{"formula": "β-tellurium trioxide", "xc": "LDA", "calculated smallest direct gap [eV]": 1.497}
{"formula": "ordered Ge2.5Si0.5N4", "sg": "#166", "xc": "r²SCAN", "lowest optical phonon at the zone centre (negative if imaginary) [cm⁻¹]": 156.4, "mean lattice thermal conductivity at 300 K [W/(m K)]": 50.27, "lattice thermal conductivity across the c axis at 300 K [W/(m K)]": 49.91, "mean lattice thermal conductivity at 300 K with a single isotope of each element [W/(m K)]": 53.64}
{"formula": "titanium dioxide-II", "case": "under +1.8% shear between [001] and [100]", "xc": "GGA-PBEsol", "static dielectric constant": 68.3, "experiment": "unstrained TiO2 (phase not stated): static permittivity 85 (at 1 MHz)"}
{"formula": "Pb2Si3C3", "sg": "#6", "xc": "MS-B86bl", "volume [Å³/atom]": 16.4}
{"formula": "WV3Si3Ge", "sg": "Pm", "xc": "r²SCAN", "formation energy [eV/atom]": -0.17}
{"formula": "LaIr2SiAs", "sg": "I4mm", "xc": "AM05", "calculated band gap [eV]": 0.00}
{"formula": "Y4SiSeS2", "sg": "#10", "xc": "PET-OMat-S (machine-learned potential)", "volume [Å³/atom]": 22.9}
{"formula": "Y2ScCu3", "sg": "#123", "xc": "GGA-PBEsol", "density of states within about 0.2 eV of the Fermi level [states/eV per atom]": 0.599, "shear modulus (Hill average) [GPa]": 39.39, "Young's modulus (Hill average) [GPa]": 102.1, "elastic constant C11 [GPa]": 130.4, "elastic constant C12 [GPa]": 56.90, "elastic constant C13 [GPa]": 61.85}
{"formula": "ilmenite-type ZnGeO3", "sg": "R-3", "case": "-1.5% biaxial strain in the (11-20) plane", "xc": "r²SCAN", "lattice constant c [Å]": 13.64, "density [g/cm³]": 6.386, "mean distance to the nearest neighbour [Å]": 1.883, "shortest distance from O to its first shell of neighbours [Å]": 1.853, "longest distance from O to its first shell of neighbours [Å]": 1.993, "strain normal to the (11-20) plane [%]": 1.101, "experiment": "ZnGeO3 (ilmenite type, high-pressure phase, R-3): a = 4.957, c = 13.86 Å"}
{"formula": "BaCuPF", "sg": "P4/nmm", "case": "on the lattice of BaMnPF", "xc": "HISS", "lowest optical phonon at the zone centre (negative if imaginary) [cm⁻¹]": 42.81}
{"formula": "KAgC2", "sg": "#123", "case": "-0.75% (110) biaxial strain", "xc": "PET-OMat-S (machine-learned potential)", "volume [Å³/atom]": 24.8}
{"formula": "MgFeF6", "sg": "#148", "case": "+0.8% (0001) biaxial strain", "xc": "r²SCAN", "density [g/cm³]": 3.300, "mean distance to the nearest neighbour [Å]": 1.852, "shortest distance from Mg to its first shell of neighbours [Å]": 1.984, "longest distance from Mg to its first shell of neighbours [Å]": 1.984}
{"formula": "ordered InP0.75As0.25", "sg": "#156", "xc": "PET-MAD-S 1.6 (machine-learned potential)", "remark": "without LO-TO splitting", "highest zone-center phonon [cm-1]": 327}
{"formula": "Mg3Cd2HgTe6", "sg": "#156", "xc": "GGA-PBEsol", "remark": "without LO-TO splitting", "highest zone-center phonon [cm-1]": 270}
{"formula": "BaInGaTe4", "sg": "#111", "xc": "r²SCAN", "volume [Å³/atom]": 37.3}
{"formula": "Ti5MoAl2C4", "sg": "P3m1", "xc": "GGA-PBEsol", "volume [Å³/atom]": 12.3}
{"formula": "Ti3Ga5", "sg": "#47", "xc": "HSE", "calculated band gap [eV]": 0.00}
{"formula": "Zr3Ir2In3", "sg": "P-62m", "xc": "r²SCAN", "volume [Å³/atom]": 20.2}
{"formula": "Al3BN3P", "sg": "P3m1", "xc": "HISS", "volume [Å³/atom]": 10.7}
{"formula": "MoVS3Te", "sg": "P3m1", "xc": "r2SCAN+D3(BJ)", "density of states within about 0.2 eV of the Fermi level [states/eV per atom]": 0.138, "spin polarisation near the Fermi level [%]": -54.56, "shear modulus (Hill average) [GPa]": 31.87, "Young's modulus (Hill average) [GPa]": 79.32, "elastic constant C11 [GPa]": 177.1, "elastic constant C12 [GPa]": 54.36}
{"formula": "TiW2C2", "sg": "Immm", "case": "on the lattice of TiNb2C2", "xc": "HSEsol+SOC", "calculated band gap [eV]": 0.00}
{"formula": "half-Heusler CdCuSb", "xc": "PET-OMat-S (machine-learned potential)", "formation energy [eV/atom]": 0.00}
{"formula": "Sc4Ir", "sg": "#2", "xc": "r2SCAN+rVV10", "density of states within about 0.4 eV of the Fermi level [states/eV per atom]": 1.006}
{"formula": "RbKPdCl4", "sg": "#47", "xc": "PET-MAD-S 1.6 (machine-learned potential)", "formation energy [eV/atom]": -1.64}